gas-phase reaction MoH2Cp2 + SiH(OSiH3)3 → MoH(Si(OSiH3)3)Cp2 + H2, second reactant: a molecular model of a hydride; surface modeled: silica by ωB97X-D3(BJ) -> interatomic distance R(Mo-Si) of the newly created bond in the first product 2.45 Å, first-product Mayer bond order for the newly created Mo–Si bond 0.92, Hirshfeld charge of Mo in the first product 0.32 e, length of the new H-H bond in the second product 0.76 Å, Mayer bond index for the second product's new H-H bond 1.00